Simulation summary

crystal & symmetry & case & theory & result \\
\hline
monoclinic BaSbAsBi & Cm & - & CAM-B3LYP & volume per atom 35.6 Å^3/atom \\
hexagonal Ti₂Se & P6₃/mmc & -1.2% biaxial strain in the (0001) plane & GGA-PBEsol & average DOS within approximately ±0.2 eV of the Fermi level 0.558 states/eV per atom; strain energy per atom 3.051 meV per atom; average of the two in-plane principal stresses (tension taken as positive) -2.504 GPa \\